DFT results

PBE0-D3(BJ) gives the gas-phase reaction Cu(nacnac)(SMe2) → Cu(nacnac) + Me2S (nacnac: N,N'-dimethyl-2,4-pentanediiminato) a Cu-S distance to the leaving ligand in the reactant of 2.146 Å, a total Wiberg-Mayer bond order to the leaving ligand of 0.37, a relaxed force constant of the bond that breaks of 121 N/m, a Bader charge on the leaving ligand in the reactant of 0.06 e and an electronic dissociation energy to unrelaxed fragments of 130 kJ/mol.